We ran DFT (PBEsol) on Na6PBi in P-6m2 and found that its volume is 26.8 Å³ per atom. We ran EAM (force field) on CuNiAl3 in P3m1 and found that its elastic constant C44 is 18.28 GPa, its Poisson's ratio (Hill average) is 0.441, its longitudinal speed of sound in a polycrystal is 4.896 km/s, its transverse speed of sound in a polycrystal is 1.592 km/s and its elastic Debye temperature is 214.7 K. When In2O2Te in I4/mmm is calculated with SevenNet-l3i5 (machine-learned potential), the elastic constant C44 is 7.37 GPa, the Poisson's ratio (Hill average) is 0.395, the longitudinal speed of sound in a polycrystal is 3.563 km/s, the transverse speed of sound in a polycrystal is 1.485 km/s and the elastic Debye temperature is 193.2 K. We ran DFT (PBEsol) on cubic perovskite BaNbO3 in Pm-3m and found that its energy of formation is -2.97 eV per atom. When Fe2CoNi in P4mm (uniaxial [100] strain of -0.75%) is calculated with MACE-MPA-0 (machine-learned potential), the volume is 11.5 Å³ per atom. We ran PET-MAD-S 1.6 (machine-learned potential) on YAgSi in P-62m and found that its bulk modulus is 84 GPa. When Pb2HfNbO6 in P4/mmm (uniaxial [001] strain of -1%) is calculated with DFT (PBEsol) (remark: doubtful), the density of states at the Fermi level is 0.422 states/eV per atom. We ran DFT (PBE) on Co21B6Ge2 in Fm-3m and found that its volume is 9.8 Å³ per atom. When TiNF in F-43m is calculated with DFT (PBE), the calculated smallest direct gap is 2.304 eV. Experimentally, CdTe (F-43m) has a formation enthalpy of -24 kcal/mol (300 K). We ran DFT (PBE) on CdTe in P6_3/mmc and found that its energy of formation is -0.25 eV per atom. When BiPTe2 in P3m1 is calculated with r2SCAN+rVV10 (remark: doubtful: the gap is so narrow that the bands may be crossed or inverted), the calculated smallest direct gap is 0.015 eV. We ran DFT (PBE) on Pt2PdNiSi4 in Pm and found that its density of states at the Fermi level is 0.265 states/eV per atom.